We ran r2SCAN meta-GGA on AsGaInP (space group P3m1) and found that its lowest optical phonon frequency at Γ (imaginary shown as negative) is 35.20 1/cm.
When Al2PAs (space group P3m1) is calculated with PET-OMat-S (machine-learned potential), the lowest optical phonon frequency at Γ (imaginary shown as negative) is 48.82 1/cm.
We ran r2SCAN meta-GGA on Cs2GeP2 (space group Ibam) (-1.2% (100) biaxial strain) and found that its lowest optical phonon frequency at Γ (imaginary shown as negative) is 40.25 1/cm.
We ran rVV10 on TiTe2 (space group I4/mmm) and found that its lowest optical phonon frequency at Γ (imaginary shown as negative) is -45.75 1/cm.
When Li2O4RhY (space group P2/m) is calculated with SevenNet-l3i5 (machine-learned potential), the lowest optical phonon frequency at Γ (imaginary shown as negative) is -112.7 1/cm.
We ran r2SCAN meta-GGA on CdGaInSe2Te2 (space group C2) (+2.4% strain along [001], no Poisson relaxation) and found that its lowest optical phonon frequency at Γ (imaginary shown as negative) is 49.50 1/cm, its average ε∞ is 7.281 and its orientationally averaged refractive index in the long-wavelength limit is 2.698.
When O8Ta2W (space group Cm) (+2.25% (001) biaxial strain, out-of-plane dimension fixed) is calculated with r2SCAN meta-GGA, the lowest optical phonon frequency at Γ (imaginary shown as negative) is -300.5 1/cm.
We ran DFT (PBEsol) on orthorhombic-II hafnium oxide (-2% axial strain in the [010] direction) and found that its lowest optical phonon frequency at Γ (imaginary shown as negative) is 88.59 1/cm, its average ε∞ is 5.792 and its orientationally averaged refractive index in the long-wavelength limit is 2.406. In experiments on unstrained HfO2 (phase not stated), the electronic permittivity is 4 (from refractive index squared) and the refractive index is 2.08 (at 600 nm, 298 K).
We ran rVV10 on Cl6Nb2Zn (space group C2/m) (fixed Nb2CdCl6 cell) and found that its lowest optical phonon frequency at Γ (imaginary shown as negative) is 62.11 1/cm.
When BaO8SrTe2 (space group R-3) is calculated with MACE-MPA-0+D3(BJ) (machine-learned potential), the lowest optical phonon frequency at Γ (imaginary shown as negative) is -40.60 1/cm.
We ran GFN1-xTB (tight binding) on Pb4SSe2Te (space group R3m) (at 1.5 GPa) and found that its lowest optical phonon frequency at Γ (imaginary shown as negative) is 27.88 1/cm.
We ran r2SCAN meta-GGA on ordered Sn0.2Si0.3Ge0.5 (space group R3m) (applied [0001]–[1-100] shear of +2.25%) and found that its lowest optical phonon frequency at Γ (imaginary shown as negative) is 39.66 1/cm.
We ran HISS on HfSn2 (space group Cmcm) (-2.25% (001) biaxial strain) and found that its lowest optical phonon frequency at Γ (imaginary shown as negative) is 64.44 1/cm.
When Al4PAs2Sb (space group P-42m) is calculated with DFT (PBEsol), the lowest optical phonon frequency at Γ (imaginary shown as negative) is 79.65 1/cm, the mean phonon thermal conductivity κph at a temperature of 300 K is 33.59 W m-1 K-1, the in-plane (⊥ c) lattice thermal conductivity at 300 K is 33.01 W m-1 K-1, the κL along the c axis at 300 K is 34.74 W m-1 K-1 and the isotopically pure lattice thermal conductivity κ_pure at 300 K, averaged over x, y and z is 34.15 W m-1 K-1.
When MoS6W2 (space group Cm) (-1.2% (001) biaxial strain) is calculated with r2SCAN+D3(BJ), the lowest optical phonon frequency at Γ (imaginary shown as negative) is 112.3 1/cm.
When GaAlB2P4 (space group Amm2) is calculated with DFT (PBEsol), the lowest optical phonon frequency at Γ (imaginary shown as negative) is 101.7 1/cm.
When IrMoO6Ru (space group P3m1) (+1% (0001) biaxial strain, out-of-plane dimension fixed) is calculated with r2SCAN meta-GGA, the lowest optical phonon frequency at Γ (imaginary shown as negative) is 147.2 1/cm.
When InGaO2 (space group P3m1) is calculated with rVV10, the lowest optical phonon frequency at Γ (imaginary shown as negative) is 48.92 1/cm.
When Cl2PtS2 (space group C2/m) (+2.4% strain along [010], no Poisson relaxation) is calculated with HSE06+D3, the lowest optical phonon frequency at Γ (imaginary shown as negative) is 97.80 1/cm.
We ran PET-OMAD-S (machine-learned potential) on AsHgI3Zn2 (space group Pm) (+1.6% (010) biaxial strain) and found that its lowest optical phonon frequency at Γ (imaginary shown as negative) is 27.17 1/cm.
When NaScPb2O6 (space group R3) (+0.5% biaxial strain in the (10-10) plane) is calculated with r2SCAN meta-GGA, the lowest optical phonon frequency at Γ (imaginary shown as negative) is 123.1 1/cm, the average ε∞ is 5.656 and the orientationally averaged refractive index in the long-wavelength limit is 2.378.
When γ-gallium selenide (space group R3m) (+1.6% axial strain in the [11-20] direction) is calculated with rVV10, the lowest optical phonon frequency at Γ (imaginary shown as negative) is 54.12 1/cm.
When copper metavanadate (CuV2O6) (space group P-1) (+1% axial strain in the [001] direction) is calculated with MACE-MPA-0+D3(BJ) (machine-learned potential), the lowest optical phonon frequency at Γ (imaginary shown as negative) is 100.2 1/cm.
When Cd2HgBe2Se5 (space group R3m) is calculated with HSE06 hybrid DFT, the lowest optical phonon frequency at Γ (imaginary shown as negative) is 24.25 1/cm.
When BaClLaO2 (space group P4mm) is calculated with PET-MAD-S 1.6+D3(BJ) (machine-learned potential), the lowest optical phonon frequency at Γ (imaginary shown as negative) is 105.4 1/cm, the mean phonon thermal conductivity κph at a temperature of 300 K is 4.956 W m-1 K-1, the in-plane (⊥ c) lattice thermal conductivity at 300 K is 6.698 W m-1 K-1, the κL along the c axis at 300 K is 1.472 W m-1 K-1 and the isotopically pure lattice thermal conductivity κ_pure at 300 K, averaged over x, y and z is 4.983 W m-1 K-1.
We ran DFT (PBEsol) on Gd3SeTe2 (space group P-3m1) (remark: not the ground state) and found that its lowest optical phonon frequency at Γ (imaginary shown as negative) is 75.55 1/cm.
When TaAs (space group I41md) (+1.5% uniaxial strain along [001]) is calculated with DFT (PBEsol), the lowest optical phonon frequency at Γ (imaginary shown as negative) is 124.1 1/cm.
We ran r2SCAN meta-GGA on Ag2BaPt3 (space group P6/mmm) (fixed BaPt3Cu2 cell) and found that its lowest optical phonon frequency at Γ (imaginary shown as negative) is 53.11 1/cm.
We ran PET-OMAD-S (machine-learned potential) on As4In5N (space group R3m) and found that its lowest optical phonon frequency at Γ (imaginary shown as negative) is 29.49 1/cm.
We ran r2SCAN meta-GGA on O4SnZr (space group Cmmm) and found that its lowest optical phonon frequency at Γ (imaginary shown as negative) is 124.1 1/cm.
We ran r2SCAN meta-GGA on silver cadmium iodide (Ag2CdI4) (space group P-42m) and found that its lowest optical phonon frequency at Γ (imaginary shown as negative) is 24.97 1/cm, its average ε∞ is 4.324, its orientationally averaged refractive index in the long-wavelength limit is 2.079 and its birefringence n∥ − n⊥ relative to the optic axis is 0.008.
When Zn3STe2 (space group Cmc21) is calculated with PET-OMAD-S (machine-learned potential), the lowest optical phonon frequency at Γ (imaginary shown as negative) is 43.29 1/cm, the mean phonon thermal conductivity κph at a temperature of 300 K is 8.102 W m-1 K-1 and the isotopically pure lattice thermal conductivity κ_pure at 300 K, averaged over x, y and z is 8.498 W m-1 K-1.